DFT results

compound & symmetry & system & theory & remark & result \\
\hline
GeBiTe3 & R-3 & - & PET-OMat-S+D3(BJ) (machine-learned potential) & - & volume 32.2 Å³ per atom \\
V7Rh & Im-3m & - & r²SCAN+SOC & - & volume 13.2 Å³ per atom \\
ZrFeRhGa & F-43m & under biaxial strain of +1.5% in the (001) plane, other dimensions fixed & r²SCAN & - & lowest optical phonon at the zone centre (negative if imaginary) 175.7 cm⁻¹ \\
Ca2Al7GaO14 & P1 & - & PBEsol & doubtful: the cell may not be fully relaxed & static permittivity 13.2 \\
CdAu5Ag2 & Immm & - & MS-PBEl & doubtful: it includes the strain energy of another functional's geometry & energy of formation -0.10 eV per atom \\
Mg2Zn4SeS4Te & P3 & - & PBEsol & - & transverse speed of sound in a polycrystal 2.426 km/s; elastic Debye temperature 288.4 K \\
Hg5SeTe4 & Imm2 & - & Stillinger-Weber (force field) & without LO-TO splitting & top optical phonon 202 cm⁻¹ \\
CsH2I & Pmmn & - & optB88-vdW & - & energy of formation -0.94 eV per atom \\